{"formula": "(110)-oriented tetragonal Sc4TiSb5 surface", "sg": "I4/mmm, no. 139", "case": "thickness t = 11.5 Å", "xc": "r2SCAN", "density of states within about 0.2 eV of the Fermi level [states/eV per atom]": 0.377}
{"formula": "(110)-oriented tetragonal IrNiCu2 surface", "sg": "P4mm, no. 99", "case": "thickness t = 9.2 Å", "xc": "MGGAC", "density of states within about 0.2 eV of the Fermi level [states/eV per atom]": 1.088}
{"formula": "(100)-oriented tetragonal FePd2Cu surface", "sg": "I4/mmm, no. 139", "case": "thickness t = 3.9 Å", "xc": "HSE06", "remark": "doubtful: the cells may be in different spin or electronic states, so their differences needn't come from the stated change", "density of states within about 0.2 eV of the Fermi level [states/eV per atom]": 0.290, "spin polarisation near the Fermi level [%]": -13.15, "largest spin moment on one atom [μB]": 3.542}
{"formula": "(110)-oriented tetragonal Ru2NiAl2 surface", "sg": "I4mm, no. 107", "case": "thickness t = 8.3 Å", "xc": "r2SCAN", "density of states within about 0.2 eV of the Fermi level [states/eV per atom]": 0.899}
{"formula": "La2Pd2Ge", "sg": "P4/mbm", "case": "(101) surface, 10.6 Å film", "xc": "r2SCAN", "density of states within about 0.2 eV of the Fermi level [states/eV per atom]": 0.514}
{"formula": "(10-10)-oriented hexagonal Mn2Ge surface", "sg": "P-62m, no. 189", "case": "thickness t = 5.6 Å", "xc": "PBEsol", "density of states within about 0.2 eV of the Fermi level [states/eV per atom]": 0.837, "spin polarisation near the Fermi level [%]": -13.69, "largest spin moment on one atom [μB]": 3.198}
{"formula": "(110)-oriented orthorhombic VMo2 surface", "sg": "Cmcm, no. 63", "case": "thickness t = 12.0 Å", "xc": "HSE06", "density of states within about 0.2 eV of the Fermi level [states/eV per atom]": 0.636}
{"formula": "(110)-oriented tetragonal Fe5Co4Ni surface", "sg": "P4/m, no. 83", "case": "thickness t = 8.8 Å", "xc": "HSEsol", "density of states within about 0.2 eV of the Fermi level [states/eV per atom]": 0.235, "spin polarisation near the Fermi level [%]": 7.93, "largest spin moment on one atom [μB]": 3.415}
{"formula": "EuNiSi2", "sg": "Cmcm", "xc": "PBEsol", "remark": "not the ground state", "density of states within about 0.2 eV of the Fermi level [states/eV per atom]": 1.486, "spin polarisation near the Fermi level [%]": 72.11, "largest spin moment on one atom [μB]": 6.582}
{"formula": "Ta2Nb3Ru", "sg": "Cmmm", "case": "(010) surface, 6.8 Å film", "xc": "r2SCAN", "density of states within about 0.2 eV of the Fermi level [states/eV per atom]": 1.085}
{"formula": "trigonal MnIr3Al2", "sg": "P-3m1, no. 164", "xc": "r2SCAN+SOC", "density of states within about 0.2 eV of the Fermi level [states/eV per atom]": 0.307, "largest spin moment on one atom [μB]": 3.746, "largest orbital moment on one atom, in size [μB]": 0.049}
{"formula": "(10-10)-oriented hexagonal Zr3PtCu2Al3 surface", "sg": "P-62m, no. 189", "case": "thickness t = 22.7 Å", "xc": "r2SCAN", "density of states within about 0.2 eV of the Fermi level [states/eV per atom]": 0.533}
{"formula": "(110)-oriented orthorhombic iridium monosilicide surface", "case": "thickness t = 8.4 Å", "xc": "LDA", "density of states within about 0.2 eV of the Fermi level [states/eV per atom]": 0.468}
{"formula": "(100)-oriented tetragonal LaRhSn3 surface", "sg": "I4mm, no. 107", "case": "thickness t = 7.1 Å", "xc": "HISS+SOC", "remark": "doubtful", "density of states within about 0.2 eV of the Fermi level [states/eV per atom]": 0.393}
{"formula": "(101)-oriented tetragonal IrAuSn4 surface", "sg": "P4/mmm, no. 123", "case": "thickness t = 7.5 Å", "xc": "r2SCAN+SOC", "density of states within about 0.2 eV of the Fermi level [states/eV per atom]": 0.408}
{"formula": "(001)-oriented cubic uranium dodecaboride surface", "sg": "Fm-3m, no. 225", "case": "thickness t = 11.1 Å", "xc": "r2SCAN+rVV10", "density of states within about 0.2 eV of the Fermi level [states/eV per atom]": 0.339}